TaRuRhNi (Pmmm) | BEEF-vdW | volume 14.2 Å³/atom
Hf5Ni3 (P4/mmm) | r2SCAN | volume 17.4 Å³/atom
SnSi2Ge2 (Cm), at 1.5 GPa | HSE06 | volume 23.3 Å³/atom
TiAu2Zn (P4/mmm) | r2SCAN | volume 16.2 Å³/atom